Calculated properties

CHNH* → CH* + NH* on the Al/Cu-terminated η2-CuAl(001) surface, indexed with b < c < a / rev-vdW-DF2 (remark: not checked against measurements) / ΔE_rxn (species adsorbed separately): 0.12 eV
gas-phase conversion of RuCl4 to Ru(SiHCl2)Cl3 via silylation by SiH2Cl2 with release of HCl / r2SCAN-D4 on a saddle from the learned potential OrbMol-v2 (remark: not checked against measurements; DFT didn't confirm this saddle; a ground state's spin is unsure) / transition-state electronic energy relative to the separated reactants, triplet path: -9.6 kJ mol⁻¹
atomic H adsorbed on Ru/Si-terminated CsCl-type RuSi(110) precovered with 14.4 H per nm², lateral cell area: 0.97 nm² / optB88-vdW//rev-vdW-DF2 (remark: the same calculation in rev-vdW-DF2 missed its lab check on clean surfaces) / energy of formation from H2(g): 0.04 eV / E_ads − E_ads(clean surface), positive if weaker: 0.23 eV
reaction AlCl3* → AlCl2* + Cl* on Al-terminated θ-CuAl2(001) precovered with 1.1 iPr-amd per nm², 1.83 nm² cell, iPr-amd: N,N'-diisopropylacetamidinate / harmonic transition-state theory on optB88-vdW//rev-vdW-DF2 (remark: the same calculation in rev-vdW-DF2 missed its lab check on clean surfaces' barriers; may be too fast, as any rise to the separated fragments isn't counted) / log10 of the forward rate constant in s⁻¹ at 200 °C: 9.9 / log10 of the forward rate constant in s⁻¹ at 300 °C: 10.4 / log10 of the forward rate constant in s⁻¹ at 400 °C: 10.7 / log10 of the unblocked reaction probability per gas-surface encounter at 300 °C (no blocking by the layer): 0.0
amorphous In-Ga-Zn-O (In:Ga:Zn = 5:1:6), O atom (bonded to 1 In, 1 Ga and 2 Zn; 3.44 Å from the defect) at an O vacancy holding two H (charge 0; as two H on metals; the missing O was bonded to 4 Zn; nearest metals Zn at 1.9 Å, Zn at 1.9 Å, Zn at 1.9 Å, Zn at 2.2 Å and Ga at 3.5 Å) / r²SCAN (remark: such values missed their lab check; a learned potential made the glass) / C_Q(¹⁷O): -1.29 MHz / asymmetry parameter η of the electric field gradient tensor: 0.83
V_As defect in the vicinity of the interface between HfO2 and the Ga-terminated (001) surface of GaAs, interface 1 (HfO2 on the upper cation-terminated (001) face of GaAs), 7.6 Å into GaAs, bonded to 4 Ga / HSE06 (remark: one site in one model; this method missed its lab check; includes rebonding) / mass-weighted displacement ΔQ between charge states +1 and -1: 13.7 amu^½ Å
AlN, tungsten dopant on an aluminum site (WAl), +2 charge state with 1 unpaired spin, without phonon-carrier scattering, isotropic average / r2SCAN + T-matrix and Boltzmann transport (remark: this method missed its lab check on dopants that give free carriers; the defect's scattering is probably a little low; leaves out scattering by the defect's spin or reorientation; rough, as it's largely extrapolated to long waves; the force constants are rough) / 300 K lattice thermal conductivity at a defect density of 1E21 cm-3: 22.1 W/m·K
thermal ALD of CoSi2 on Si-terminated CoSi2(111) from Co2(CO)8, then SiH2I2, doses: 10 Pa for 2 s then 100 Pa for 10 s, with 5 s purges / a mean-field microkinetic model on r2SCAN+rVV10//rev-vdW-DF2 (worse than guessing on published processes) (remark: this model missed its lab check; growth from the precursor alone may be false; the model has no sink for the precursor's carbon, so any that stays limits growth; unlimited, CVD-like growth from an endless supply of gas, off the film's composition, with solid C favoured) / net per-cycle Co growth at 300 °C: 46 atoms/nm² / net per-cycle Si growth at 300 °C: 0.015 atoms/nm² / net per-cycle Co growth at 400 °C: 2600 atoms/nm² / net per-cycle Si growth at 400 °C: 0.60 atoms/nm²
baddeleyite-type HfO2, complex formed by a titanium dopant on a hafnium site and a lithium interstitial (Ti(Hf)–Li(i)), charge -1, spin 1, about C1 symmetry, nucleus: O with 3 Hf at 2.09 to 2.21 Å and 1 Ti at 2.16 Å, 2.16 Å from the atom with the most spin / r2SCAN on HSE06 geometries / oxygen-17 quadrupole coupling constant (QCC): 0.40 MHz / spin-up minus spin-down electron count in the atom's Voronoi cell: 0.054 electrons
ligand-transfer intermediate in the gas-phase reaction TaCl5 + In(CH3)3 → Ta(CH3)Cl4 + In(CH3)2Cl, on the singlet surface but off the reaction path, with the old bonds as well as the new / PBE0-D3(BJ)//ωB97X-D3(BJ) (remark: not checked against measurements) / ΔH_298 with respect to the isolated reactants: -66.1 kJ mol⁻¹
Si2CN4 (Aea2), interstitial Fe / r2SCAN with HSE06 band edges (remark: a lower state may be missing; such peaks were too low in GaN) / luminescence band maximum for radiative capture of a hole by the defect with charge 0: 1.24 eV
alpha-Al2O3, complex formed by a hafnium dopant on an aluminum site and a hydrogen interstitial (Hf(Al)–H(i)), M_tot = 1 μ_B at q = +1, M_tot = 0 μ_B at q = 0 / r²SCAN (remark: one charge is never the lowest (negative U); such values missed their lab check) / reorganization energy in charge state +1, from the optimized geometry of charge state 0: 1.60 eV / Huang–Rhys factor S for relaxation in charge state +1 from the geometry of charge state 0: 29 / ħΩ (charge +1, +1/0 configuration coordinate): 48 meV / reorganization energy in charge state 0, from the optimized geometry of charge state +1: 1.71 eV / Huang–Rhys factor S for relaxation in charge state 0 from the geometry of charge state +1: 30 / ħΩ (charge 0, +1/0 configuration coordinate): 50 meV
ZrSiO4 (I41/amd), Ca migration by the interstitial mechanism, path: the lowest for long-range travel along one line, charge +2 / PBEsol (remark: not checked against measurements) / activation barrier for hopping: 0.07 eV / migration volume (positive if pressure raises the barrier): -0.5 Å3 / strain derivative of the migration barrier for biaxial strain in the (001) plane (tensile positive): -5 meV/% / change in migration barrier per unit tensile strain, uniaxial stress along [100]: -2 meV/%
amorphous indium zinc oxide with an atomic In:Zn ratio of 2:1, In atom (bonded to 6 O at 2.07 to 2.34 Å), melt-quench model no. 6, without defects / r2SCAN with semicore states (remark: such values missed their lab check, which had only other elements; a learned potential made the glass) / indium-115 quadrupolar coupling C_Q: -259 MHz
cyclic CH(SiI3)CHCHCHCH adsorbed on the Si-terminated HfSi(210) surface (lattice parameters b < c < a) / detailed balance with unit sticking on rev-vdW-DF2 (remark: this method missed its lab check on binding energies) / log10 k_des (s⁻¹) at 200 °C: -8.5 / log10 k_des (s⁻¹) at 300 °C: -3.8 / log10 k_des (s⁻¹) at 400 °C: -0.5
rutile TiO2 (#136), chromium dopant on a titanium site (CrTi), charge -1, spin 3/2, about D2h symmetry, nucleus: O with 2 Ti at 1.91 Å and 1 Cr at 1.99 Å, 1.99 Å from the atom with the most spin, mean of 2 alike / HSE06 / ¹⁷O isotropic hyperfine coupling constant: 4.09 MHz / anisotropic ¹⁷O hyperfine coupling constant b (A∥ = a + 2b): 0.42 MHz / oxygen-17 quadrupole coupling constant (QCC): -2.19 MHz / η_Q: 0.74 / spin-up minus spin-down electron count in the atom's Voronoi cell: 0.011 electrons / atomic s spin population ρ_s (PAW sphere): -0.002 electrons
polar tetragonal (P4mm) KNbO3(001) slab between the (001) faces of two short-circuited iron electrodes, film: 17 cation layers, termination: NbO2, electrodes: Fe (bcc) strained to the film, model: abrupt single-domain / r2SCAN+rVV10 (remark: not checked against measurements; carriers spilled into the film in r2SCAN+rVV10, so barriers and fields reflect a pinned band edge, not the interface) / out-of-plane polarization at the film center normalized to the bulk value: 61 %
monoclinic ZrO2, antimony dopant on a zirconium site (SbZr), M_tot = 1 μ_B at q = 0, M_tot = 0 μ_B at q = -1 / DD-r2SCAN (remark: one charge is never the lowest (negative U); the host also self-traps holes; such barriers missed their lab check, and real ones can be far lower) / classical hole capture barrier at charge -1 from the configuration coordinate diagram: 1.28 eV / hole capture barrier from Marcus theory (initial charge state -1): 0.83 eV
H-terminated Ge(111) (one H per surface Ge atom), etch step (*Ge)SiH2F + HF(g) → *GeH + SiH2F2(g) (HF breaking the last Si-Ge back bond), 1.25 nm² slab model / transition-state theory on RPBE//r2SCAN+rVV10 (remark: r2SCAN+rVV10 missed its lab check on barriers) / log10 of the elementary-step rate per free surface site in s⁻¹ from the gas at p = 1 Torr and T = 25 °C: -19.5 / log10 of the elementary-step rate per free surface site in s⁻¹ from the gas at p = 1 Torr and T = 250 °C: -10.1 / log10 of the elementary-step rate per free surface site in s⁻¹ from the gas at p = 1 Torr and T = 600 °C: -5.0
cubic C (#227), complex formed by a substitutional aluminum dopant and a substitutional boron dopant (AlC–BC), charge state -1, C_3v symmetry / RPBE at r2SCAN's lattice / mean B–C distance (defect B to 3 C neighbours): 1.531 Å
gas-phase reaction WF5I + HI → WF4I2 + HF / transition-state theory with Eckart tunneling on r2SCAN-D4//ωB97X-D3(BJ) (remark: the same calculation in ωB97M-V missed its lab check on rates; part of the path wasn't followed, so the barrier may be higher) / base-10 logarithm of the limiting high-pressure rate constant k_∞ in cm³ molecule⁻¹ s⁻¹ at 100 °C: -27.0 / base-10 logarithm of the limiting high-pressure rate constant k_∞ in cm³ molecule⁻¹ s⁻¹ at 200 °C: -24.2 / base-10 logarithm of the limiting high-pressure rate constant k_∞ in cm³ molecule⁻¹ s⁻¹ at 300 °C: -22.3 / base-10 logarithm of the limiting high-pressure rate constant k_∞ in cm³ molecule⁻¹ s⁻¹ at 400 °C: -20.9
InAlP2 (P-4m2), Pd on Al's site / HSE06 / Pd–P nearest-neighbour bond length for charge +1: 2.32 Å / magnitude of the Pd displacement from its lattice site for defect charge +1: 0.27 Å / Pd–P nearest-neighbour bond length for charge 0: 2.33 Å / magnitude of the Pd displacement from its lattice site for defect charge 0: 0.25 Å / Pd–P nearest-neighbour bond length for charge -1: 2.38 Å / magnitude of the Pd displacement from its lattice site for defect charge -1: 0.01 Å
interstitial chlorine near the interface between amorphous SiO2 and the underlying amorphous InGaZnO4, d = 0.1 Å from interface 2 into a-InGaZnO4, bonding: 1 O (q = +1), 1 In + 1 Si (q = -1), E_F = VBM of a-InGaZnO4, reference: molecular Cl2 / HSE06 (remark: one site in one model; not checked against measurements) / E^f (q = +1): -0.23 eV / E^f (q = 0): 1.74 eV / E^f (q = -1): 2.72 eV
gas-phase dissociative ionization e⁻ + VCl3(NHtBu) → VCl2(NHtBu) + Cl⁺ + 2 e⁻ / ωB97M-V//ωB97X-D3(BJ) (remark: not checked against measurements) / 0 K thermochemical limit for the reaction: 16.12 eV